{"compound": "interstitial C atom at the TiN(111)/Al3Sc(111) coincidence interface with N termination on the TiN side", "system": "A = 0.87 nm² per solute, coincidence lattice of 1:4 surface meshes, azimuthal rotation 0°, TiN strained by -3.4% and -3.4%", "method": "PBEsol", "remark": "not checked against measurements; an idealized interface, with no sites tried inside the TiN", "segregation energy from an interstitial site in bulk Al3Sc (negative if bound) (most stable site) [eV]": -0.10}
{"compound": "hydroxylated α-cristobalite SiO2(101) (single silanols, 4.9 OH/nm²)", "system": "gain peak (mostly the symmetric C-H stretch of CH3 bonded to N) in the infrared difference spectrum (after less before, reacting groups only, field normal to the surface, 20 cm-1 line width) of the step Hf-O-H* + Hf(NMe2)4 → Hf-O-Hf(NMe2)3* + HNMe2 (earlier: HfCl4 binds at O-H and loses Cl as HCl, then H2O replaces the grafted group's Cl with OH, releasing HCl (three times)), slab model with a cell area of 1.6 nm²", "method": "r2SCAN+rVV10", "remark": "such values missed their lab check in r2SCAN+rVV10; the product may have lower forms", "harmonic wavenumber [cm-1]": 2936}
{"compound": "Si(100)-(2×1)-H phase with all dimers doubly occupied as H–Si–Si–H", "system": "band of the Si-H stretch of SiH bonded to three Si (4 modes per cell) at the reacting site after the step Si-H* + Ru(EtCp)(dmpd) → Si-Ru(EtCp)* + Hdmpd (dmpd = 2,4-dimethylpentadienyl), slab model with a cell area of 1.2 nm²", "method": "PBEsol", "remark": "not checked against measurements; the product may have lower forms; rough, from few k-points", "infrared intensity (per cell, summed over both in-plane directions) [km/mol]": 110}
{"compound": "Se-substituted zinc blende ZnO (8.33% of anion sites)", "system": "unstrained Zn48O44Se4 supercell", "method": "HSE06 on r2SCAN+rVV10 geometries", "remark": "this method missed its lab check", "calculated band gap (counting any defect levels) [eV]": 1.74}
{"compound": "hydroxyl-terminated α-Al2O3(0001) (15.3 μ-OH/nm²)", "system": "band of the bend of CH bonded to two C (mixed with the C-C stretch of CH bonded to two C; the 2nd highest in wavenumber of 9 such; one mode per cell) at the reacting site after the step O-H* + SiPh(OMe)3 → O-SiPh(OMe)2* + MeOH, slab model with a cell area of 1.4 nm²", "method": "PBEsol", "remark": "not checked against measurements; the product may have lower forms; rough, from few k-points", "infrared intensity (per cell, summed over both in-plane directions) [km/mol]": 9.9}
{"compound": "the reaction CHCCHCHO* → CCHCHO* + CH* on Pt(111)", "method": "rev-vdW-DF2", "remark": "not checked against measurements", "reaction energy (each species adsorbed separately) [eV]": -0.67}
{"compound": "reaction 2 Mo(N(CH3)2)4(g) + (CH3)2NNH2(g) → Mo2N(s) + 11/2 HN(CH3)2(g) + 7/2 CH3NCH2(g)", "method": "RPBE//rev-vdW-DF2", "remark": "this method missed its lab check, putting depositions too far uphill", "electronic reaction energy [eV]": -1.74, "reaction free energy with each gas at 1 bar (200 °C) [eV]": -6.57, "reaction free energy with each gas at 1 bar (300 °C) [eV]": -7.51, "reaction free energy with each gas at 1 bar (400 °C) [eV]": -8.44}
{"compound": "H_i near the Al2O3/GaAs(001) interface with As termination", "system": "within the GaAs layer, 1.0 Å from GaAs–Al2O3 interface 2 at that layer's lower (001) face, As termination, bonding to 1 As at net charge +1 and 1 As at -1", "method": "r2SCAN", "remark": "one site in one model; the same calculation in HSE06 missed its lab check", "effective correlation energy U (charge 0) [eV]": -0.79}
{"compound": "Ni(111) with adsorbed NF3 and no other surface species or termination layer", "system": "associative (non-dissociative) adsorption at 1.20 nm⁻²", "method": "r2SCAN+rVV10", "remark": "at best metastable, as a reacted form is lower in r2SCAN+rVV10", "net Bader charge on the adsorbate [e]": -0.14, "work function change on adsorption [eV]": -0.27, "magnitude of the adsorbate's Hirshfeld spin moment [μB]": 0.00}
{"compound": "rutile SnO2", "space_group": "P42/mnm", "system": "N on O's site next to N on O's site, charge -1, spin 1/2, about Cs symmetry, nucleus: Sn with 6 O at 2.04 to 2.07 Å, 4.7 Å from the atom with the most spin", "method": "HSE06", "net spin on the atom (in its Voronoi cell) [electrons]": -0.001}
{"compound": "the reaction IrF* → Ir* + F* on Ir(100)", "method": "RPBE//rev-vdW-DF2", "activation barrier from the adsorbed reactant [eV]": 1.56}
{"compound": "gallium zinc oxide (amorphous, 2 Ga per 1 Zn)", "system": "Zn atom (bonded to 5 O; to 6 O without the defect; 2.43 Å from the defect) at an O vacancy (charge +2; the missing O was bonded to 2 Ga and 1 Zn; nearest metals Zn at 2.4 Å, Ga at 2.5 Å, Ga at 2.8 Å, Ga at 2.9 Å and Zn at 3.3 Å)", "method": "r2SCAN", "remark": "not checked against measurements; a learned potential made the glass; without the cell's charged background, about 0.2 eV higher per unit of positive charge; with the core hole its sign may differ", "initial-state Zn 1s binding-energy shift (relative to its element's mean in the defect-free film) [eV]": -0.09, "initial-state Zn 1s binding-energy shift (relative to the same atom without the defect) [eV]": 0.26}